{"formula": "Ba2SbAs", "sg": "Cm", "case": "recoil-free γ-ray resonance absorption by antimony-121", "xc": "r2SCAN+rVV10", "isomer shift against InSb (Sb) [mm/s]": 0.65, "quadrupole coupling (Sb) [mm/s]": -19.28, "field gradient Vzz (Sb) [×10²¹ V/m²]": 44.0, "field gradient's asymmetry (Sb)": 0.01}
{"formula": "Pd6Sb2P", "sg": "P-62m", "case": "121Sb Mössbauer spectrum", "xc": "r2SCAN", "isomer shift against InSb (Sb) [mm/s]": 0.45, "quadrupole coupling (Sb) [mm/s]": -4.12, "field gradient Vzz (Sb) [×10²¹ V/m²]": 9.40, "field gradient's asymmetry (Sb)": 0.00}
{"formula": "Fr8Sb2Te", "sg": "Immm", "case": "recoil-free γ-ray resonance absorption by antimony-121", "xc": "r2SCAN+rVV10", "isomer shift against InSb (Sb) [mm/s]": 0.59, "quadrupole coupling (Sb) [mm/s]": 2.38, "field gradient Vzz (Sb) [×10²¹ V/m²]": -5.43, "field gradient's asymmetry (Sb)": 0.14}
{"formula": "GdPb2SbO6", "sg": "C2/m", "case": "recoil-free γ-ray resonance absorption by antimony-121", "xc": "r2SCAN", "isomer shift against InSb (Sb) [mm/s]": 8.18, "quadrupole coupling (Sb) [mm/s]": 2.53, "field gradient Vzz (Sb) [×10²¹ V/m²]": -5.77, "field gradient's asymmetry (Sb)": 0.16}
{"formula": "Ti10In3Sb3", "sg": "P-62m", "case": "121Sb Mössbauer spectrum", "xc": "r2SCAN", "isomer shift against InSb (Sb) [mm/s]": 2.15, "quadrupole coupling (Sb) [mm/s]": 4.75, "field gradient Vzz (Sb) [×10²¹ V/m²]": -10.8, "field gradient's asymmetry (Sb)": 0.86}
{"formula": "AuYbSb", "sg": "P63mc", "case": "recoil-free γ-ray resonance absorption by antimony-121", "xc": "r2SCAN", "isomer shift against InSb (Sb) [mm/s]": 1.09, "quadrupole coupling (Sb) [mm/s]": 0.72, "field gradient Vzz (Sb) [×10²¹ V/m²]": -1.65, "field gradient's asymmetry (Sb)": 0.00}
{"formula": "Ba4SbS2", "sg": "Cmcm", "case": "recoil-free γ-ray resonance absorption by antimony-121", "xc": "r2SCAN+rVV10", "isomer shift against InSb (Sb) [mm/s]": 1.01, "quadrupole coupling (Sb) [mm/s]": 5.69, "field gradient Vzz (Sb) [×10²¹ V/m²]": -13.0, "field gradient's asymmetry (Sb)": 0.55}
{"formula": "AuPd6Sb2", "sg": "C2/m", "case": "recoil-free γ-ray resonance absorption by antimony-121", "xc": "r2SCAN", "isomer shift against InSb (Sb) [mm/s]": 0.92, "quadrupole coupling (Sb) [mm/s]": -3.69, "field gradient Vzz (Sb) [×10²¹ V/m²]": 8.42, "field gradient's asymmetry (Sb)": 0.16}
{"formula": "CoBa3Sb2O9", "sg": "P-3m1", "case": "recoil-free γ-ray resonance absorption by antimony-121", "xc": "r2SCAN", "isomer shift against InSb (Sb) [mm/s]": 7.53, "quadrupole coupling (Sb) [mm/s]": -2.18, "field gradient Vzz (Sb) [×10²¹ V/m²]": 4.97, "field gradient's asymmetry (Sb)": 0.05}
{"formula": "Dy5Ni2Sb", "sg": "I4/mcm", "case": "121Sb Mössbauer spectrum", "xc": "r2SCAN", "isomer shift against InSb (Sb) [mm/s]": 1.79, "quadrupole coupling (Sb) [mm/s]": -0.13, "field gradient Vzz (Sb) [×10²¹ V/m²]": 0.30, "field gradient's asymmetry (Sb)": 0.00}
{"formula": "PtSb", "sg": "P21/m", "case": "recoil-free γ-ray resonance absorption by antimony-121", "xc": "r2SCAN", "isomer shift against InSb (Sb) [mm/s]": -0.77, "quadrupole coupling (Sb) [mm/s]": 2.71, "field gradient Vzz (Sb) [×10²¹ V/m²]": -6.17, "field gradient's asymmetry (Sb)": 0.52}
{"formula": "Sc5Sb2P", "sg": "Pnma", "case": "recoil-free γ-ray resonance absorption by antimony-121", "xc": "r2SCAN", "isomer shift against InSb (Sb) [mm/s]": 1.88, "quadrupole coupling (Sb) [mm/s]": 2.56, "field gradient Vzz (Sb) [×10²¹ V/m²]": -5.83, "field gradient's asymmetry (Sb)": 0.59}